| Formula | Space group | System | Method | Remark | Density of states within about 0.4 eV of the Fermi level [states/eV per atom] |
|---|---|---|---|---|---|
| copper selenide (Cu3Se2) | Cm | - | r2SCAN meta-GGA | doubtful | 0.564 |
| Ag | Fm-3m | neutral N interstitial, 27-atom cell | DFT (PBE) | doubtful: the k-mesh, or the interpolation on it, may be too coarse | 0.326 |
| Nb2WCN2 | Amm2 | Ta substituting for Nb (next to 2 C and 4 N), 1 in 10 | r2SCAN+SOC | - | 0.146 |
| yttrium iron cobalt boride (YFeCoB2) | I-4m2 | - | revPBE | - | 0.509 |
| LiMg2Pt intermetallic | R-3m | neutral Mg antisite on the Pt site, biaxial ε∥ = +2% on (111), 32 atoms/cell | LDA (VWN) | - | 0.365 |
| AgCuAl intermetallic | Imm2 | neutral Al-site vacancy, simulation box of 27 atoms | r2SCAN meta-GGA | - | 0.252 |
| NbWMo2 intermetallic | Cmm2 | neutral Mo-site vacancy (8-fold site), simulation box of 36 atoms | DFT (PBE) | - | 0.643 |
| W2SiGe | Pmm2 | neutral W-site vacancy (next to 2 Ge and 4 Si), simulation box of 32 atoms | DFT-LDA | - | 0.471 |